Relaxed structures from a DFT study of the etch step (*O)3Si(OCH3) + HF(g) + HF(g) → (*O)3SiF + CH3OH(g) + HF(g) (HF replacing OCH3, with a second HF as the proton's relay) on α-cristobalite SiO2(101) with 4.9 OCH3 per nm²

They can include metastable forms, forms that only their symmetry keeps from distorting, and reference structures, such as a clean host or a free molecule. Many lattices were held, and may come from another functional. Learned potentials proposed many of the starting structures, and made any amorphous part.

A slab (8 C, 2 F, 34 H, 64 O and 32 Si atoms), relaxed in r2SCAN+rVV10 with the first 40 atoms held:
140
Lattice="12.8567 0 0 -2.0524 12.6918 0 0 0 25" pbc="T T F"
H 7.08 2.814 6
H 3.353 5.987 6
H -0.375 9.16 6
H 8.755 12.333 6
H 1.73 0.184 6.474
H 10.859 3.357 6.474
H 7.132 6.53 6.474
H 3.405 9.703 6.474
O 5.86 1.102 7.332
O 2.133 4.275 7.332
O 11.262 7.448 7.332
O 7.535 10.621 7.332
Si 6.589 2.542 7.355
Si 2.862 5.715 7.355
Si -0.866 8.888 7.355
Si 8.264 12.061 7.355
Si 2.254 0.295 7.843
O 9.267 0.518 7.774
Si 11.383 3.467 7.843
O 5.539 3.691 7.774
Si 7.656 6.64 7.843
O 1.812 6.864 7.774
Si 3.929 9.813 7.843
O 10.941 10.037 7.774
O 0 2.816 7.898
O 9.129 5.989 7.898
O 5.402 9.162 7.898
O 1.675 12.335 7.898
Si 5.232 0.017 8.345
O 2.383 1.84 8.29
Si 1.505 3.19 8.345
O 11.512 5.013 8.29
Si 10.634 6.363 8.345
O 7.785 8.186 8.29
Si 6.907 9.536 8.345
O 4.058 11.358 8.29
O 7.806 2.577 8.414
O 4.078 5.75 8.414
O 0.351 8.923 8.414
O 9.481 12.096 8.414
Si 9.104 1.721 8.839
Si 1.649 8.064 8.841
Si 10.781 11.238 8.848
O 10.41 2.672 8.869
Si 5.379 4.89 8.852
O 6.678 5.852 8.866
O 2.953 9.02 8.869
O -0.773 12.195 8.867
O 5.26 0.65 9.84
O 1.517 3.844 9.818
O 10.663 6.998 9.832
O 6.931 10.178 9.828
O 8.893 1.109 10.318
O 5.209 4.281 10.336
O 1.438 7.449 10.316
O 10.6 10.644 10.339
Si 4.709 0.386 11.336
O 0.295 2.118 11.343
Si 0.996 3.575 11.319
O 9.367 5.285 11.311
Si 10.115 6.716 11.325
O 5.656 8.455 11.322
Si 6.403 9.883 11.32
O 1.911 11.645 11.32
O 11.018 0.6 11.826
Si 9.552 1.272 11.782
O 3.687 1.539 11.797
Si 5.822 4.433 11.831
O -0.065 4.709 11.753
O 3.551 6.932 11.838
Si 2.083 7.601 11.788
O 9.078 7.875 11.756
Si -1.639 10.794 11.827
O 5.351 11.026 11.77
O 7.298 3.788 11.921
O -0.166 10.138 11.915
O 9.7 2.818 12.207
O 5.955 5.994 12.232
O 2.239 9.159 12.189
Si 12.512 1.006 12.314
O 2.247 3.678 12.324
Si 8.814 4.167 12.344
Si 5.051 7.326 12.303
Si 1.357 10.507 12.321
O -1.514 12.345 12.266
O 5.942 0.407 12.399
O 11.341 6.779 12.378
O 7.632 9.956 12.36
O 8.584 0.489 12.82
Si 3.488 2.778 12.832
O 4.826 3.682 12.849
Si -0.224 5.921 12.82
O 1.109 6.847 12.831
Si 8.911 9.084 12.82
O 10.239 10.011 12.846
Si 5.205 12.268 12.784
O 12.499 1.634 13.808
O 8.966 4.757 13.839
O 5.078 7.933 13.808
O 1.496 11.084 13.827
O 3.054 2.3 14.304
O -0.497 5.409 14.326
O 8.593 8.586 14.323
O 4.988 11.726 14.332
H 5.946 9.88 14.518
H 4.419 0.746 14.605
H 10.406 3.499 14.668
H 0.642 3.698 14.692
H 9.768 6.901 14.676
H 2.676 9.672 14.801
H 6.995 11.306 14.787
H 10.922 0.827 14.9
C 12.014 0.919 14.938
H 5.716 6.302 14.941
C 6.001 10.881 14.945
C 9.508 4.051 14.959
H 3.969 6.659 15.03
C 4.969 7.101 14.963
C 1.787 10.288 14.971
H 10.404 12.61 14.995
F 6.637 2.726 15.051
C 0.476 4.7 15.096
H 1.43 5.24 15.114
C 9.544 7.874 15.118
C 3.721 1.38 15.157
H 10.471 8.448 15.221
H 0.942 9.638 15.223
H 8.758 3.374 15.37
H 4.592 12.605 15.411
H 2.969 0.737 15.619
H 6.573 1.928 15.556
H 9.786 4.793 15.709
H 12.29 1.48 15.832
H 5.141 7.729 15.84
H 1.978 10.966 15.806
H 4.264 1.926 15.93
H 5.78 10.851 16.012
H 0.094 4.622 16.115
H 9.101 7.728 16.105
F 6.486 0.483 16.206

A slab (8 C, 2 F, 34 H, 64 O and 32 Si atoms), relaxed in r2SCAN+rVV10 with the first 40 atoms held:
140
Lattice="12.8567 0 0 -2.0524 12.6918 0 0 0 25" pbc="T T F"
H 7.08 2.814 6
H 3.353 5.987 6
H -0.375 9.16 6
H 8.755 12.333 6
H 1.73 0.184 6.474
H 10.859 3.357 6.474
H 7.132 6.53 6.474
H 3.405 9.703 6.474
O 5.86 1.102 7.332
O 2.133 4.275 7.332
O 11.262 7.448 7.332
O 7.535 10.621 7.332
Si 6.589 2.542 7.355
Si 2.862 5.715 7.355
Si -0.866 8.888 7.355
Si 8.264 12.061 7.355
Si 2.254 0.295 7.843
O 9.267 0.518 7.774
Si 11.383 3.467 7.843
O 5.539 3.691 7.774
Si 7.656 6.64 7.843
O 1.812 6.864 7.774
Si 3.929 9.813 7.843
O 10.941 10.037 7.774
O 0 2.816 7.898
O 9.129 5.989 7.898
O 5.402 9.162 7.898
O 1.675 12.335 7.898
Si 5.232 0.017 8.345
O 2.383 1.84 8.29
Si 1.505 3.19 8.345
O 11.512 5.013 8.29
Si 10.634 6.363 8.345
O 7.785 8.186 8.29
Si 6.907 9.536 8.345
O 4.058 11.358 8.29
O 7.806 2.577 8.414
O 4.078 5.75 8.414
O 0.351 8.923 8.414
O 9.481 12.096 8.414
Si 9.102 1.718 8.843
Si 5.377 4.891 8.843
Si 1.648 8.064 8.841
Si 10.781 11.238 8.847
O 10.408 2.673 8.868
O 6.679 5.85 8.867
O 2.953 9.019 8.869
O -0.774 12.196 8.868
O 5.268 0.653 9.837
O 1.528 3.851 9.815
O 10.677 7.006 9.828
O 6.921 10.156 9.836
O 8.895 1.106 10.32
O 5.191 4.277 10.323
O 1.436 7.448 10.317
O 10.61 10.643 10.339
Si 4.745 0.386 11.341
Si 1.05 3.591 11.33
O 9.43 5.291 11.337
Si 10.152 6.734 11.329
O 1.92 11.656 11.328
O 0.39 2.121 11.388
Si 6.396 10.009 11.357
O 5.608 8.598 11.486
O 11.087 0.615 11.733
O 5.466 11.255 11.743
Si 9.597 1.239 11.767
O 3.738 1.568 11.793
O 7.327 3.801 11.833
Si 5.86 4.471 11.782
O -0.024 4.708 11.775
O 3.573 6.937 11.805
Si 2.103 7.603 11.778
O 9.103 7.882 11.755
Si -1.617 10.788 11.822
O -0.15 10.117 11.911
O 5.998 6.044 12.139
O 9.721 2.798 12.187
O 2.259 9.162 12.178
Si 12.553 0.998 12.304
O 2.322 3.723 12.312
Si 8.838 4.145 12.303
Si 5.055 7.348 12.324
Si 1.371 10.506 12.304
O -1.473 12.335 12.269
O 5.938 0.375 12.422
O 11.385 6.802 12.373
O 7.67 9.999 12.363
Si 3.56 2.819 12.812
Si -0.193 5.931 12.827
O 1.146 6.85 12.841
Si 8.928 9.1 12.808
O 8.726 0.444 12.862
O 4.911 3.718 12.853
O 10.271 10.009 12.851
Si 5.236 12.364 12.981
O 12.468 1.59 13.812
O 8.894 4.693 13.828
O 1.51 11.068 13.826
O 5.015 7.752 13.9
O 4.978 10.836 14.084
O 3.17 2.377 14.315
O -0.482 5.419 14.333
O 8.621 8.588 14.313
F 7.072 0.456 14.523
H 4.181 10.929 14.647
H 6.996 10.952 14.56
H 4.05 0.539 14.712
H 10.789 0.784 14.745
H 0.59 3.658 14.669
H 3.795 6.241 14.672
H 9.683 6.828 14.666
C 11.875 0.861 14.88
H 8.515 2.953 14.929
C 9.148 3.847 14.949
H 5.546 6.011 14.913
C 4.742 6.753 14.881
H -0.089 10.218 14.86
C 0.999 10.332 14.938
H 10.201 3.547 14.961
H 1.456 9.336 14.992
H 6.188 9.428 15
C 6.099 10.511 14.988
H 10.246 12.544 14.955
C 3.988 1.546 15.131
C 0.481 4.667 15.076
H 1.459 5.162 15.067
C 9.572 7.837 15.071
H 10.55 8.333 15.074
H 4.997 1.964 15.226
H 4.132 12.576 15.591
H 12.08 1.4 15.807
H 1.241 10.889 15.843
H 8.928 4.42 15.852
H 4.669 7.247 15.852
H 5.888 10.933 15.968
H 3.53 1.492 16.12
H 0.126 4.606 16.107
H 9.202 7.776 16.096
F 3.638 11.937 16.121

A slab (8 C, 2 F, 34 H, 64 O and 32 Si atoms), relaxed in r2SCAN+rVV10 with the first 40 atoms held:
140
Lattice="12.8567 0 0 -2.0524 12.6918 0 0 0 25" pbc="T T F"
H 7.08 2.814 6
H 3.353 5.987 6
H -0.375 9.16 6
H 8.755 12.333 6
H 1.73 0.184 6.474
H 10.859 3.357 6.474
H 7.132 6.53 6.474
H 3.405 9.703 6.474
O 5.86 1.102 7.332
O 2.133 4.275 7.332
O 11.262 7.448 7.332
O 7.535 10.621 7.332
Si 6.589 2.542 7.355
Si 2.862 5.715 7.355
Si -0.866 8.888 7.355
Si 8.264 12.061 7.355
Si 2.254 0.295 7.843
O 9.267 0.518 7.774
Si 11.383 3.467 7.843
O 5.539 3.691 7.774
Si 7.656 6.64 7.843
O 1.812 6.864 7.774
Si 3.929 9.813 7.843
O 10.941 10.037 7.774
O 0 2.816 7.898
O 9.129 5.989 7.898
O 5.402 9.162 7.898
O 1.675 12.335 7.898
Si 5.232 0.017 8.345
O 2.383 1.84 8.29
Si 1.505 3.19 8.345
O 11.512 5.013 8.29
Si 10.634 6.363 8.345
O 7.785 8.186 8.29
Si 6.907 9.536 8.345
O 4.058 11.358 8.29
O 7.806 2.577 8.414
O 4.078 5.75 8.414
O 0.351 8.923 8.414
O 9.481 12.096 8.414
Si 9.101 1.716 8.844
Si 5.377 4.892 8.847
Si 1.648 8.065 8.841
Si 10.779 11.238 8.845
O 10.407 2.671 8.87
O 6.682 5.848 8.868
O 2.955 9.015 8.87
O -0.774 12.194 8.868
O 5.272 0.628 9.845
O 1.536 3.839 9.823
O 10.668 6.977 9.841
O 6.949 10.214 9.814
O 8.871 1.096 10.313
O 5.181 4.318 10.344
O 1.431 7.455 10.321
O 10.585 10.63 10.327
O 5.671 8.432 11.18
Si 4.765 0.299 11.347
O 0.389 2.047 11.324
Si 1.053 3.519 11.327
O 9.477 5.177 11.322
Si 10.152 6.645 11.335
Si 6.375 9.9 11.285
O 1.895 11.59 11.281
O 11.066 0.587 11.709
Si 9.554 1.151 11.774
O 3.767 1.479 11.826
O 7.304 3.81 11.849
Si 5.828 4.451 11.821
O -0.027 4.622 11.797
O 3.55 6.939 11.836
Si 2.066 7.586 11.797
O 9.074 7.759 11.784
Si -1.661 10.741 11.818
O 5.309 10.989 11.788
O -0.193 10.072 11.898
Si 5.061 7.361 12.206
O 2.204 9.13 12.25
Si 12.534 0.962 12.275
O 9.623 2.687 12.288
O 2.31 3.612 12.329
Si 8.825 4.09 12.325
O 5.936 6.011 12.272
Si 1.32 10.489 12.303
O -1.521 12.28 12.294
O 5.969 0.225 12.404
O 11.383 6.724 12.38
O 7.593 9.848 12.355
O 8.724 0.225 12.789
Si 3.56 2.725 12.839
Si -0.198 5.851 12.84
O 1.136 6.777 12.837
Si 8.888 9.003 12.804
O 10.21 9.94 12.815
O 4.891 3.655 12.862
Si 5.237 12.163 13.01
O 5.098 8.138 13.663
O 12.466 1.608 13.761
O 8.902 4.699 13.824
H 5.281 9.779 13.823
O 1.427 11.122 13.791
O 5.395 10.71 14.166
O 3.19 2.284 14.345
O -0.481 5.351 14.35
O 8.602 8.516 14.324
F 7.039 0.252 14.503
H 4.162 0.488 14.728
H 0.623 3.613 14.695
H 9.742 6.812 14.705
H 3.698 6.957 14.671
H 10.804 0.85 14.757
C 11.894 0.915 14.862
C 4.643 7.479 14.855
H 8.441 3.043 15.017
H 10.159 3.538 14.999
C 9.126 3.898 14.983
H 1.531 9.414 14.983
H -0.031 10.276 15.011
C 1.057 10.403 14.964
H 10.255 12.595 14.953
C 0.488 4.618 15.103
H 1.455 5.133 15.105
C 9.592 7.824 15.09
H 10.546 8.362 15.073
C 4.048 1.484 15.159
H 5.397 6.766 15.196
H 5.033 1.949 15.267
H 6.852 9.786 15.296
H 6.884 11.567 15.318
C 6.244 10.688 15.353
H 4.482 8.241 15.62
H 4.107 12.418 15.709
H 12.13 1.475 15.77
H 1.399 10.976 15.826
H 8.952 4.527 15.858
H 3.587 1.395 16.144
H 0.123 4.548 16.13
H 9.233 7.77 16.12
H 5.611 10.714 16.239
F 3.661 12.046 16.459

A slab (8 C, 2 F, 34 H, 64 O and 32 Si atoms), relaxed in r2SCAN+rVV10 with the first 40 atoms held:
140
Lattice="12.8567 0 0 -2.0524 12.6918 0 0 0 25" pbc="T T F"
H 7.08 2.814 6
H 3.353 5.987 6
H -0.375 9.16 6
H 8.755 12.333 6
H 1.73 0.184 6.474
H 10.859 3.357 6.474
H 7.132 6.53 6.474
H 3.405 9.703 6.474
O 5.86 1.102 7.332
O 2.133 4.275 7.332
O 11.262 7.448 7.332
O 7.535 10.621 7.332
Si 6.589 2.542 7.355
Si 2.862 5.715 7.355
Si -0.866 8.888 7.355
Si 8.264 12.061 7.355
Si 2.254 0.295 7.843
O 9.267 0.518 7.774
Si 11.383 3.467 7.843
O 5.539 3.691 7.774
Si 7.656 6.64 7.843
O 1.812 6.864 7.774
Si 3.929 9.813 7.843
O 10.941 10.037 7.774
O 0 2.816 7.898
O 9.129 5.989 7.898
O 5.402 9.162 7.898
O 1.675 12.335 7.898
Si 5.232 0.017 8.345
O 2.383 1.84 8.29
Si 1.505 3.19 8.345
O 11.512 5.013 8.29
Si 10.634 6.363 8.345
O 7.785 8.186 8.29
Si 6.907 9.536 8.345
O 4.058 11.358 8.29
O 7.806 2.577 8.414
O 4.078 5.75 8.414
O 0.351 8.923 8.414
O 9.481 12.096 8.414
Si 9.106 1.72 8.844
Si 5.377 4.892 8.848
Si 1.649 8.064 8.845
Si 10.78 11.238 8.844
O 10.408 2.676 8.868
O 6.681 5.848 8.867
O 2.953 9.02 8.868
O -0.774 12.194 8.868
O 5.256 0.657 9.83
O 1.53 3.83 9.829
O 10.668 7.004 9.827
O 6.933 10.168 9.834
O 8.918 1.118 10.331
O 5.185 4.295 10.334
O 1.441 7.457 10.324
O 10.582 10.633 10.327
Si 4.674 0.402 11.313
O 0.177 2.163 11.309
Si 0.954 3.581 11.316
O 9.305 5.337 11.298
Si 10.088 6.75 11.31
O 5.614 8.485 11.332
Si 6.364 9.911 11.321
O 1.863 11.669 11.308
O 3.651 1.575 11.725
O -0.066 4.762 11.721
O 9.067 7.939 11.701
O 5.331 11.089 11.716
Si 9.52 1.308 11.82
Si 5.778 4.467 11.83
Si 2.052 7.633 11.811
Si -1.66 10.815 11.811
O 7.248 3.806 11.94
O 3.515 6.956 11.903
O -0.198 10.144 11.918
O 10.981 0.638 11.95
O 9.656 2.868 12.21
O 5.912 6.023 12.24
O 2.211 9.195 12.191
O -1.518 12.377 12.195
Si 12.507 1.031 12.332
Si 8.767 4.214 12.325
Si 5.021 7.37 12.338
Si 1.321 10.537 12.327
O 5.896 0.444 12.376
O 2.165 3.616 12.384
O 11.291 6.789 12.387
O 7.576 9.974 12.393
O 8.51 0.556 12.837
Si 3.463 2.762 12.818
O 4.784 3.701 12.846
Si -0.259 5.944 12.815
O 1.053 6.898 12.846
Si 8.887 9.122 12.787
O 10.197 10.069 12.842
Si 5.158 12.298 12.766
O -0.207 1.622 13.832
O 8.906 4.831 13.815
O 5.08 7.996 13.828
O 1.436 11.123 13.828
F 4.951 11.722 14.22
O 3.171 2.213 14.306
O -0.545 5.395 14.306
O 8.602 8.558 14.284
H 0.987 0.174 14.744
H 4.336 0.54 14.732
H 0.732 3.793 14.696
H 9.812 6.921 14.722
H 3.723 6.708 14.765
H 7.631 11.517 14.824
H 10.005 3.421 14.88
H 2.855 10.028 14.902
C 0.158 0.85 14.973
C 9.112 4.045 14.986
C 4.669 7.226 14.963
H 1.17 9.437 15.04
C 1.806 10.326 14.963
C 4.144 1.546 15.113
H 5.082 2.112 15.142
C 0.442 4.758 15.119
C 9.609 7.928 15.091
H 10.532 8.516 15.08
H 8.243 3.409 15.19
H 1.331 5.391 15.219
H 5.435 6.484 15.212
H 12.157 0.272 15.334
H 7.272 9.314 15.282
H 0.477 1.543 15.754
H 9.253 4.731 15.822
H 4.531 7.914 15.798
H 1.673 10.94 15.854
C 7.623 11.151 15.856
O 6.923 9.915 15.967
H 3.742 1.476 16.125
H 0.003 4.604 16.106
H 9.223 7.881 16.11
H 8.654 11.042 16.212
H 5.439 9.99 16.35
H 7.101 11.877 16.48
F 4.535 10.028 16.692

A slab (8 C, 2 F, 34 H, 64 O and 32 Si atoms), relaxed in r2SCAN+rVV10 with the first 40 atoms held:
140
Lattice="12.8567 0 0 -2.0524 12.6918 0 0 0 25" pbc="T T F"
H 7.08 2.814 6
H 3.353 5.987 6
H -0.375 9.16 6
H 8.755 12.333 6
H 1.73 0.184 6.474
H 10.859 3.357 6.474
H 7.132 6.53 6.474
H 3.405 9.703 6.474
O 5.86 1.102 7.332
O 2.133 4.275 7.332
O 11.262 7.448 7.332
O 7.535 10.621 7.332
Si 6.589 2.542 7.355
Si 2.862 5.715 7.355
Si -0.866 8.888 7.355
Si 8.264 12.061 7.355
Si 2.254 0.295 7.843
O 9.267 0.518 7.774
Si 11.383 3.467 7.843
O 5.539 3.691 7.774
Si 7.656 6.64 7.843
O 1.812 6.864 7.774
Si 3.929 9.813 7.843
O 10.941 10.037 7.774
O 0 2.816 7.898
O 9.129 5.989 7.898
O 5.402 9.162 7.898
O 1.675 12.335 7.898
Si 5.232 0.017 8.345
O 2.383 1.84 8.29
Si 1.505 3.19 8.345
O 11.512 5.013 8.29
Si 10.634 6.363 8.345
O 7.785 8.186 8.29
Si 6.907 9.536 8.345
O 4.058 11.358 8.29
O 7.806 2.577 8.414
O 4.078 5.75 8.414
O 0.351 8.923 8.414
O 9.481 12.096 8.414
Si 9.104 1.721 8.839
Si 5.375 4.89 8.842
Si 1.651 8.065 8.848
Si 10.777 11.237 8.844
O 10.409 2.674 8.868
O 6.68 5.846 8.868
O 2.954 9.022 8.867
O -0.772 12.189 8.869
O 5.274 0.639 9.842
O 1.54 3.826 9.83
O 10.677 6.998 9.831
O 6.935 10.164 9.838
O 8.899 1.118 10.32
O 5.162 4.265 10.312
O 1.468 7.471 10.337
O 10.549 10.64 10.324
Si 4.725 0.347 11.332
O 0.308 2.081 11.319
Si 1.015 3.535 11.329
O 9.391 5.276 11.3
Si 10.132 6.71 11.323
O 5.647 8.432 11.307
Si 6.402 9.857 11.329
O 1.945 11.595 11.302
O 9.086 7.862 11.745
O 11.017 0.602 11.831
Si 9.556 1.282 11.785
O 3.691 1.495 11.78
O 7.291 3.737 11.81
Si 5.819 4.401 11.782
O -0.039 4.673 11.766
Si 2.081 7.606 11.828
O -0.202 10.099 11.824
Si -1.673 10.772 11.802
O 5.348 11.006 11.774
O 3.558 6.961 11.907
O 9.692 2.826 12.225
O 5.962 5.956 12.193
Si 12.519 0.989 12.31
Si 8.781 4.163 12.292
Si 5.085 7.305 12.319
O 2.189 9.16 12.278
Si 1.29 10.507 12.292
O -1.523 12.315 12.256
O 5.943 0.36 12.406
O 2.251 3.594 12.368
O 11.35 6.746 12.382
O 7.615 9.912 12.39
O 8.575 0.512 12.815
Si 3.523 2.72 12.835
O 4.867 3.63 12.83
Si -0.22 5.882 12.834
O 1.106 6.817 12.84
Si 8.907 9.051 12.833
O 10.23 9.989 12.843
Si 5.232 12.249 12.791
O 12.527 1.628 13.793
O 8.78 4.784 13.784
O 5.208 7.88 13.827
O 1.286 11.175 13.771
H 3.919 10.105 14.118
O 3.234 2.228 14.342
O -0.495 5.37 14.338
O 8.633 8.509 14.325
O 5.185 11.75 14.355
H 10.919 0.691 14.749
H 0.625 3.659 14.749
H 9.757 6.803 14.741
H -0.446 10.44 14.673
H 4.345 0.539 14.814
H 7.333 3.695 14.83
H 6.57 6.616 14.767
C 11.965 0.963 14.924
C 8.378 4.008 14.917
C 0.622 10.576 14.879
C 4.289 10.765 14.902
H 9.008 3.12 15.026
C 5.603 7.092 14.951
C 4.214 1.572 15.149
H 5.176 2.091 15.116
C 0.486 4.679 15.117
H 1.447 5.204 15.092
C 9.616 7.824 15.105
H 10.576 8.351 15.077
H 1.062 9.601 15.122
H 12.536 0.059 15.164
H 4.852 6.326 15.174
H 6.075 12.369 15.347
H 3.457 11.272 15.393
H 4.855 10.174 15.623
H 0.732 11.243 15.735
H 12.011 1.65 15.77
H 8.487 4.63 15.807
H 5.697 7.762 15.807
F 8.66 0.103 16.059
H 0.124 4.648 16.146
H 9.257 7.799 16.136
H 3.855 1.578 16.18
H 7.737 1.276 16.596
F 7.126 1.96 16.83

A slab (8 C, 2 F, 34 H, 64 O and 32 Si atoms), relaxed in r2SCAN+rVV10 with the first 40 atoms held:
140
Lattice="12.8567 0 0 -2.0524 12.6918 0 0 0 25" pbc="T T F"
H 7.08 2.814 6
H 3.353 5.987 6
H -0.375 9.16 6
H 8.755 12.333 6
H 1.73 0.184 6.474
H 10.859 3.357 6.474
H 7.132 6.53 6.474
H 3.405 9.703 6.474
O 5.86 1.102 7.332
O 2.133 4.275 7.332
O 11.262 7.448 7.332
O 7.535 10.621 7.332
Si 6.589 2.542 7.355
Si 2.862 5.715 7.355
Si -0.866 8.888 7.355
Si 8.264 12.061 7.355
Si 2.254 0.295 7.843
O 9.267 0.518 7.774
Si 11.383 3.467 7.843
O 5.539 3.691 7.774
Si 7.656 6.64 7.843
O 1.812 6.864 7.774
Si 3.929 9.813 7.843
O 10.941 10.037 7.774
O 0 2.816 7.898
O 9.129 5.989 7.898
O 5.402 9.162 7.898
O 1.675 12.335 7.898
Si 5.232 0.017 8.345
O 2.383 1.84 8.29
Si 1.505 3.19 8.345
O 11.512 5.013 8.29
Si 10.634 6.363 8.345
O 7.785 8.186 8.29
Si 6.907 9.536 8.345
O 4.058 11.358 8.29
O 7.806 2.577 8.414
O 4.078 5.75 8.414
O 0.351 8.923 8.414
O 9.481 12.096 8.414
Si 9.106 1.72 8.845
Si 5.375 4.891 8.842
Si 1.651 8.064 8.846
Si 10.779 11.237 8.844
O 10.408 2.677 8.867
O 6.68 5.846 8.868
O 2.953 9.022 8.867
O -0.773 12.192 8.868
O 5.268 0.643 9.844
O 1.521 3.844 9.819
O 10.664 6.99 9.835
O 6.94 10.182 9.825
O 8.923 1.117 10.33
O 5.155 4.28 10.318
O 1.463 7.459 10.329
O 10.578 10.627 10.325
Si 4.71 0.383 11.338
O 0.246 2.144 11.327
Si 0.981 3.583 11.316
Si 10.132 6.74 11.338
O 5.653 8.465 11.307
Si 6.4 9.895 11.315
O 1.911 11.644 11.327
O 9.389 5.308 11.375
O -0.057 4.737 11.747
O 9.095 7.907 11.744
O 5.353 11.048 11.748
Si 9.552 1.289 11.811
O 3.687 1.548 11.774
O 7.275 3.758 11.813
Si 5.808 4.432 11.788
Si 2.093 7.618 11.81
Si -1.646 10.791 11.803
O 11.021 0.631 11.901
O 3.567 6.962 11.881
O -0.183 10.112 11.876
O 9.668 2.838 12.24
O 5.967 5.988 12.195
O 2.225 9.176 12.22
O -1.487 12.35 12.195
Si 12.54 1.008 12.326
O 2.233 3.658 12.332
Si 8.758 4.173 12.328
Si 5.083 7.335 12.31
Si 1.324 10.514 12.314
O 5.924 0.399 12.42
O 11.359 6.813 12.385
O 7.623 9.964 12.365
O 8.562 0.506 12.826
Si 3.492 2.78 12.816
O 4.843 3.679 12.841
Si -0.217 5.936 12.83
O 1.12 6.854 12.844
Si 8.911 9.103 12.82
O 10.231 10.045 12.85
Si 5.197 12.264 12.795
O -0.211 1.575 13.837
O 8.717 4.748 13.838
O 5.186 7.921 13.816
O 1.392 11.124 13.814
O 3.136 2.3 14.313
O -0.502 5.413 14.327
O 8.602 8.578 14.315
O 5.008 11.69 14.329
H 6.139 9.961 14.623
H 4.112 0.507 14.688
H 0.695 3.742 14.689
H 9.652 6.817 14.702
H 7.052 11.496 14.749
H 1.141 0.344 14.828
H 7.15 3.746 14.796
C 8.221 3.944 14.916
H 6.461 6.693 14.907
C 0.149 0.783 14.967
H 8.752 2.99 14.976
H 4.728 6.276 15.025
C 5.446 7.1 14.956
H 1.516 9.393 14.975
H -0.071 10.212 14.981
C 1.014 10.367 14.964
C 6.11 10.992 14.973
C 4.03 1.513 15.102
C 0.473 4.725 15.113
C 9.543 7.832 15.093
H 10.523 8.322 15.099
H 10.222 12.678 15.139
H 5.021 1.977 15.154
H 1.399 5.306 15.181
H 4.114 12.044 15.431
H 0.169 1.442 15.837
H 8.378 4.495 15.844
H 5.351 7.727 15.843
H 1.315 10.933 15.847
H 5.922 11.027 16.046
H 3.621 1.452 16.111
H 0.057 4.599 16.114
H 9.162 7.788 16.114
F 3.701 12.254 16.304
H 6.571 0.903 16.689
F 7.102 1.68 16.77

A slab (8 C, 2 F, 34 H, 64 O and 32 Si atoms), relaxed in r2SCAN+rVV10 with the first 40 atoms held:
140
Lattice="12.8567 0 0 -2.0524 12.6918 0 0 0 25" pbc="T T F"
H 7.08 2.814 6
H 3.353 5.987 6
H -0.375 9.16 6
H 8.755 12.333 6
H 1.73 0.184 6.474
H 10.859 3.357 6.474
H 7.132 6.53 6.474
H 3.405 9.703 6.474
O 5.86 1.102 7.332
O 2.133 4.275 7.332
O 11.262 7.448 7.332
O 7.535 10.621 7.332
Si 6.589 2.542 7.355
Si 2.862 5.715 7.355
Si -0.866 8.888 7.355
Si 8.264 12.061 7.355
Si 2.254 0.295 7.843
O 9.267 0.518 7.774
Si 11.383 3.467 7.843
O 5.539 3.691 7.774
Si 7.656 6.64 7.843
O 1.812 6.864 7.774
Si 3.929 9.813 7.843
O 10.941 10.037 7.774
O 0 2.816 7.898
O 9.129 5.989 7.898
O 5.402 9.162 7.898
O 1.675 12.335 7.898
Si 5.232 0.017 8.345
O 2.383 1.84 8.29
Si 1.505 3.19 8.345
O 11.512 5.013 8.29
Si 10.634 6.363 8.345
O 7.785 8.186 8.29
Si 6.907 9.536 8.345
O 4.058 11.358 8.29
O 7.806 2.577 8.414
O 4.078 5.75 8.414
O 0.351 8.923 8.414
O 9.481 12.096 8.414
Si 9.106 1.72 8.845
Si 5.375 4.891 8.842
Si 1.651 8.064 8.846
Si 10.778 11.237 8.844
O 10.408 2.677 8.867
O 6.68 5.846 8.868
O 2.953 9.023 8.867
O -0.774 12.192 8.868
O 5.267 0.644 9.844
O 1.52 3.843 9.819
O 10.664 6.992 9.835
O 6.937 10.18 9.826
O 8.926 1.116 10.331
O 5.157 4.278 10.317
O 1.469 7.459 10.33
O 10.576 10.627 10.324
Si 4.705 0.387 11.337
O 0.235 2.148 11.327
Si 0.976 3.585 11.315
Si 10.125 6.742 11.336
O 5.645 8.472 11.315
Si 6.396 9.899 11.316
O 1.901 11.65 11.324
O 9.376 5.313 11.363
O -0.059 4.743 11.743
O 9.091 7.911 11.744
O 5.353 11.057 11.746
Si 9.549 1.292 11.813
O 3.683 1.553 11.771
O 7.272 3.757 11.823
Si 5.806 4.433 11.788
Si 2.092 7.623 11.814
Si -1.649 10.793 11.802
O 11.017 0.631 11.914
O 3.565 6.967 11.901
O -0.187 10.111 11.878
O 9.67 2.843 12.232
O 5.969 5.99 12.186
O 2.225 9.183 12.218
O -1.488 12.353 12.189
Si 12.539 1.01 12.328
O 2.224 3.659 12.335
Si 8.759 4.177 12.322
Si 5.085 7.336 12.317
Si 1.32 10.518 12.312
O 5.916 0.4 12.422
O 11.348 6.81 12.389
O 7.62 9.968 12.366
O 8.553 0.518 12.829
Si 3.488 2.784 12.816
O 4.837 3.685 12.841
Si -0.222 5.94 12.829
O 1.11 6.865 12.844
Si 8.908 9.107 12.82
Si 5.192 12.27 12.795
O 10.228 10.05 12.85
O -0.201 1.575 13.838
O 8.735 4.757 13.831
O 5.205 7.912 13.827
O 1.386 11.13 13.811
O 3.134 2.304 14.312
O -0.497 5.412 14.326
O 8.598 8.586 14.316
O 5.002 11.691 14.327
H 6.13 9.956 14.603
H 4.1 0.51 14.706
H 0.666 3.72 14.69
H 9.618 6.815 14.732
H 1.123 0.281 14.788
H 7.263 3.631 14.804
H 6.493 6.623 14.832
H 7.043 11.488 14.756
C 8.306 3.94 14.927
C 0.171 0.789 14.966
H 8.931 3.048 15.02
C 5.515 7.095 14.957
H 1.572 9.42 14.993
H -0.051 10.163 14.968
C 1.025 10.369 14.964
C 6.1 10.982 14.967
C 4.033 1.524 15.103
H 5.029 1.979 15.134
C 0.487 4.718 15.097
H 1.431 5.273 15.115
H 4.753 6.322 15.105
C 9.533 7.84 15.102
H 10.522 8.311 15.087
H 12.255 0.047 15.198
H 4.112 12.047 15.432
H 0.283 1.463 15.817
H 8.396 4.531 15.84
H 5.539 7.743 15.835
H 1.287 10.958 15.844
H 5.906 11.001 16.039
H 3.637 1.484 16.12
H 0.104 4.631 16.115
H 9.162 7.828 16.128
F 3.701 12.255 16.305
H 6.575 0.901 16.697
F 7.109 1.676 16.779
